Simulation summary

| formula | space group | system | method | IP [eV] |
|---|---|---|---|---|
| gallium selenide | - | 2D sheet | HSE06@PBE | 6.15 |
| YPb₂TaO₆(0 1 0) surface | Amm2, #38 | 12.4 Å film | PBE | 5.72 |